HCO* on Cl-precovered Ru(0001), 5.9 Cl nm⁻² (slab cell with a surface area of 1.02 nm²) was studied in RPBE//rev-vdW-DF2 (remark: the same calculation in rev-vdW-DF2 missed its lab check on clean surfaces; an adsorbed state may be short-lived), where its coverage-induced change in adsorption energy from the clean surface (positive if weaker) equals 0.27 eV.
Rh(CH₂CHCH₂)₃* on CO-precovered Rh(211), 7.3 CO nm⁻² (slab cell with a surface area of 1.78 nm²) was studied in RPBE//rev-vdW-DF2 (remark: the same calculation in rev-vdW-DF2 missed its lab check on clean surfaces; an adsorbed state may be short-lived; it may split as it lands; it binds differently on the clean surface), where its coverage-induced change in adsorption energy from the clean surface (positive if weaker) equals 3.36 eV.